First-principles data

[r²SCAN] MnB2TiO6 (space group R-3), neutral Ti-on-Mn antisite, 40-atom cell, from the pure elements (remark: doubtful: the run may have ended in a false, metastable or unconverged electronic or spin state): formation energy = -1.30 eV
[SOGGA] Al5PAsSb3 (space group Imm2) (remark: doubtful: it includes the strain energy of another functional's geometry): formation energy = -0.14 eV/atom
[GGA-PBEsol] ε-nickel nitride, point defect Mn_Ni, 1 in 18: substitution energy = -0.37 eV
[GGA-PBEsol] intermetallic Co3Cu4 (space group I4mm): calculated band gap = 0.00 eV
[TM] Al2InBP4 (space group Pm), point defect Si_P (site 4 of 4), 1 in 16 (remark: doubtful: it includes the strain energy of another functional's geometry): substitution energy = 0.94 eV
[r²SCAN] Y8Ge5Te (space group I-4), point defect C_i⁰, 28-atom cell, from the pure elements: formation energy = 0.73 eV
[LDA] TiTaPtS6 (space group P1) (remark: doubtful: the cells may differ in a second way, such as a distortion that only some of them made, so their differences needn't come from the stated change): density of states within about 0.4 eV of the Fermi level = 0.430 states/eV per atom
[SevenNet-l3i5+D3(BJ) (machine-learned potential)] Sn3Zr2S3Se7 (space group P1), point defect V_Se⁰ (site 4 of 7), 30-atom cell, from the pure elements: formation energy = 1.26 eV
[GGA-PBEsol] GaIn4Te3Se2 (space group R3m): calculated band gap = 0.00 eV
[r²SCAN] copper selenophosphate (Cu3PSe4) (space group P-43m): lattice constant a = 5.474 Å
[HISS] HgZnSeTe (space group P3m1), (11-20) surface, 6.4 Å film: electron affinity = 3.74 eV
[r²SCAN] intermetallic Mn2FeSn (space group F-43m), point defect Mn_Fe⁰, 32-atom cell: density of states within about 0.4 eV of the Fermi level = 0.815 states/eV per atom, spin polarisation near the Fermi level = -51.61 %, net spin moment of the cell = 76.05 μB, largest spin moment on one atom = 3.656 μB
[r²SCAN] BaRh2GaAs (barium rhodium gallium arsenide) (space group I4mm), point defect Al_Ga, 1 in 5: density of states within about 0.4 eV of the Fermi level = 0.322 states/eV per atom
[rVV10] AuSe6Br2 (space group P-1), point defect Te_Br, 1 in 6: substitution energy = 0.80 eV
[r²SCAN+rVV10] Zn7S4Te3 (space group R3m), point defect V_S⁰ (site 2 of 4), 42-atom cell, from the pure elements: formation energy = 4.35 eV
[HSE] La3NiSi3 (lanthanum nickel silicide) (space group Imm2), (010)-oriented surface, 6.5 Å film: work function = 3.61 eV
[r²SCAN+rVV10] Cr2MnZnF8 (chromium manganese zinc fluoride) (space group C2/m), (100)-oriented surface, 6.8 Å film (remark: not the ground state): largest spin moment on one atom = 4.297 μB
[HSE] intermetallic Y4Au3Zn (space group P4/mmm), (110)-oriented surface, 5.0 Å film: calculated band gap = 0.00 eV
[r²SCAN] InGa3As4 (indium gallium arsenide) (space group Pm-3m): density = 6.452 g/cm³, mean distance to the nearest neighbour = 2.717 Å, lattice constant a = 5.435 Å, mean distance from In to its 6 nearest neighbours = 2.717 Å, mean distance from Ga to its 6 nearest neighbours = 2.717 Å
[r²SCAN+D3(BJ)] Sn2GeS2Se4 (space group C2/m), sheet, 1 layer: ionization energy = 6.21 eV
[GGA-PBEsol] HfZr2AlC (hafnium zirconium aluminum carbide) (space group Cmc2_1): volume = 17.5 Å³/atom
[r²SCAN] intermetallic Hf2FeIr (space group Fm-3m): density of states within about 0.4 eV of the Fermi level = 0.423 states/eV per atom, spin polarisation near the Fermi level = 44.23 %, largest spin moment on one atom = 1.725 μB
[HISS+SOC] Zn3CdS2Te2 (space group P3m1), (11-20)-oriented surface, 8.3 Å film: calculated smallest direct gap = 2.744 eV
[PET-OMat-S (machine-learned potential)] MoW3S5Te3 (space group Pm), point defect V_S⁰ (site 5 of 5), 24-atom cell, from the pure elements (remark: doubtful: it includes the strain energy of another functional's geometry): formation energy = 3.19 eV